Calculated properties

At the DFT (r2SCAN) level, double perovskite Ca2ScSbO6 shows a rms displacement at 298 K (Ca, a) of 0.080 Å, a rms displacement at 298 K (Ca, b) of 0.078 Å, a rms displacement at 298 K (Ca, c) of 0.083 Å, a rms displacement at 298 K (Sc, a) of 0.061 Å, a rms displacement at 298 K (Sc, b) of 0.060 Å and a rms displacement at 298 K (Sc, c) of 0.061 Å.
At the r2SCAN + spin-orbit coupling level, hole carriers in BaO (P63/mmc, hexagonal) shows a Seebeck coefficient at 300 K (doping 1e+18 per cm³) of 664 μV/K, a Seebeck coefficient at 300 K (doping 1e+19 per cm³) of 466 μV/K, a Seebeck coefficient at 300 K (doping 1e+20 per cm³) of 273 μV/K and a Seebeck coefficient at 300 K (doping 1e+21 per cm³) of 109 μV/K.